First-principles data

optB88-vdW run on In7Te10 in R32, Pb substituting for Te (site 4 of 5), 1 in 20 (remark: doubtful: it includes the strain energy of another functional's geometry) finished: substitution energy E_sub = 1.1 eV
DFT-PBEsol run on ScVSb in Pnma finished: enthalpy of formation = -0.6 eV atom⁻¹
DFT-HSE06 run on AlSb in Cm, (010) surface, 9.6 Å film finished: DOS near E_F (about ±0.2 eV) = 0.131 states/eV per atom
MACE-MPA-0 (machine-learned potential) run on La5TaNbO12 in C2 finished: transverse elastic wave velocity in the polycrystal = 2.739 km/s, θ_D from the mean sound velocity = 364.8 K
HSE12s run on Sr2RuNiSi2 in P-4m2 finished: cell volume per atom = 24 Å³ per atom
PET-OMat-S (machine-learned potential) run on Fe8Zn in I4/mmm finished: C44 = 89.95 GPa, VRH Poisson's ratio = 0.281, longitudinal wave velocity of the polycrystalline aggregate = 4.952 km/s, transverse elastic wave velocity in the polycrystal = 2.734 km/s, θ_D from the mean sound velocity = 399.6 K
DFT-PBEsol run on Cu3VSe4 in P-43m finished: cell volume per atom = 21 Å³ per atom
DFT-r2SCAN run on BaAu3Ge in P4/nmm (remark: doubtful: the k-mesh, or the interpolation on it, may be too coarse) finished: a-axis length = 6.489 Å, c-axis lattice parameter = 5.566 Å